vdW-DF3-opt2 run on ordered Ta4CoSi0.5Ge0.5 (space group P422) finished: average volume per atom = 15.8 Å³ per atom
HSE06 hybrid DFT run on ordered MgInI0.5Br1.5Cl (space group Fmmm) finished: calculated E_gap = 3.20 eV
r2SCAN meta-GGA run on Mg-Au-Cu compound MgAuCu2 (space group I-4m2) finished: intrinsic resistivity at 300 K = 4.1 micro-ohm cm
MACE-MPA-0 (machine-learned potential) run on Hf3NbCN3 (space group Amm2) finished: Voigt–Reuss–Hill shear modulus = 147.7 GPa, E_Hill = 375.9 GPa, Hill-averaged Poisson ratio = 0.273, longitudinal acoustic velocity (polycrystalline average) = 6.224 km/s, polycrystalline shear wave velocity = 3.479 km/s, elastic Debye temperature θ_D = 509.2 K
DD-RSH-CAM run on SrBa3S4 (space group R-3m) finished: calculated minimum direct band gap = 4.123 eV
MS0 run on HfGeSi2O8 (space group Immm) finished: hole eff. mass (directional harmonic avg.) = 1.564 m₀
r2SCAN meta-GGA run on scandium gold sulfide Sc5AuS8 (space group F-43m) finished: calculated minimum direct band gap = 1.218 eV
HSE06 hybrid DFT run on TiN (space group F-43m) finished: electronic DOS in a window of about ±0.2 eV centered on the Fermi energy = 0.282 states/eV per atom, Fermi-surface average of v_F = 7.385 10⁵ m/s
HSEsol run on Pt-Cu-Ni compound Pt2Cu5Ni (space group I4/mmm), -1% biaxial strain parallel to (100) finished: average volume per atom = 12.1 Å³ per atom
DFT (PBEsol) run on BaCd2C3N6 (space group C2/m) finished: longitudinal acoustic velocity (polycrystalline average) = 4.813 km/s, polycrystalline shear wave velocity = 2.108 km/s, elastic Debye temperature θ_D = 288.5 K
DFT (PBEsol) run on lithium thiogallate (LiGaS2) (space group P-4m2) finished: C33 = 68.18 GPa, C44 = 21.91 GPa, Hill-averaged Poisson ratio = 0.312, longitudinal acoustic velocity (polycrystalline average) = 5.154 km/s, polycrystalline shear wave velocity = 2.697 km/s, elastic Debye temperature θ_D = 333.9 K
r2SCAN meta-GGA run on V-Pt-Ga compound V2PtGa (space group P4/mmm) finished: cell parameter a = 3.692 angstrom, c = 4.079 angstrom, ρ_calc = 10.95 g/cm^3, average nearest-neighbour interatomic distance = 2.611 angstrom
r2SCAN meta-GGA run on MoNiAu2 (space group P4mm) finished: electronic DOS in a window of about ±0.2 eV centered on the Fermi energy = 0.679 states/eV per atom, Fermi-surface average of v_F = 4.028 10⁵ m/s, direction-averaged Drude plasma frequency = 5.143 eV, in-plane Drude plasma frequency = 5.486 eV, c-axis Drude plasma frequency = 4.376 eV, direction-averaged resistivity scaling figure of merit (ρ_0λ) = 9.508 10⁻¹⁶ Ω m²
r2SCAN meta-GGA run on AgGaSe2 (space group P-4m2), +2.4% uniaxial strain along [110], other dimensions held finished: energy relative to the unstrained structure = 2.878 meV atom⁻¹, tension-positive uniaxial stress = 1.623 GPa
DFT (PBEsol) run on ordered Ba0.5Sr0.5Si2 (space group F-43m) finished: wavenumber of the lowest-lying optical phonon at the Brillouin zone centre (negative if imaginary) = 104.3 1/cm
r2SCAN meta-GGA run on Zn6Se5S (space group P31m) finished: orientationally averaged electronic relative permittivity ε_r,∞ = 6.154, polarization-averaged long-wavelength refractive index = 2.481, birefringence (n_e − n_o) = 0.025